crystal, symmetry, functional, remark, mixing energy relative to CdHg2S2Se and CdHg2Te2Se in the Cmc21 structure [meV/atom]
CdHg2TeSSe, P21, PBE0-1/3, doubtful: it includes the strain energy of another functional's geometry, 7.833